Within r2SCAN+rVV10, Y3HgTe2 (Immm) is found to have an E_f of -1.26 eV atom⁻¹.
tetragonal Cd2 Ge1 Se4 (I4̄2m, no. 121) was studied in r2SCAN+rVV10, where its D_calc equals 5.21 g/cm³, its energy above the lowest-energy combination of other phases equals 10 meV/atom and its E_coh equals 3.05 eV atom⁻¹.